DFT results

Within r²SCAN+U, Li2Mn(AsO4)(CO3) (space group P21/m) is found to have a mean Bader basin volume (Li) of 3.6 Å³, a mean Bader basin volume (Mn) of 8.2 Å³, a mean Bader basin volume (C) of 3.5 Å³, a mean Bader basin volume (As) of 7.5 Å³ and a mean Bader basin volume (O) of 16.0 Å³.